Compound  Space group  Case  Functional  Result
RhCo2Ni  Pmm2, No. 25  -  revPBE  electronic DOS in a window of about ±0.2 eV centered on the Fermi energy 0.969 states/eV per atom; ⟨v_F⟩ 2.828 10⁵ m/s; degree of spin polarisation around E_F -46.24 %; highest spin magnetic moment among all atomic sites 1.937 μ_B
TaTiRu3Co3  P4mm, No. 99  (001) plane strained biaxially by -2%  PBEsol  electronic DOS in a window of about ±0.2 eV centered on the Fermi energy 1.143 states/eV per atom; E(ε) − E(0) 11.77 meV atom⁻¹; average in-plane normal stress (+ tensile, − compressive) -7.389 GPa
CsCl-type LiHg  Pm-3m  -  PBE+D3  electronic DOS in a window of about ±0.2 eV centered on the Fermi energy 0.292 states/eV per atom; ⟨v_F⟩ 12.23 10⁵ m/s; Voigt–Reuss–Hill shear modulus 18.99 GPa; VRH Young's modulus 48.01 GPa; stiffness matrix element C11 48.02 GPa; stiffness matrix element C12 26.93 GPa
ordered NiSe0.5S0.5  P-6m2, No. 187  +3% axial strain in the [1-100] direction  vdW-DF-cx  electronic DOS in a window of about ±0.2 eV centered on the Fermi energy 0.644 states/eV per atom; ⟨v_F⟩ 3.567 10⁵ m/s